Computed values

Compound; Space group; Method; Remark; K0 [GPa]
AlIn3Sb3N; R3m; MACE-MPA-0 (machine-learned potential); -; 51
Al2Ga3BP6; Cm; DFT-PBE; -; 88
ZnCdSb3I; Cc; DFT (LDA); -; 34
ordered Ga0.8Al0.2P; Imm2; GFN1-xTB (tight binding); -; 69
In2TeSe; P4/mmm; DFT (LDA); -; 57
GeSb2Se2Te2; R3m; DFT (LDA); -; 46
ordered PdTe0.5S1.5; Pc; PET-MAD-S 1.6 (machine-learned potential); doubtful: it relaxed to a cell whose proportions differ from the given one's by over 8%; 38
ordered Cs0.75K0.25F; Pm-3m; PET-MAD-S 1.6 (machine-learned potential); -; 26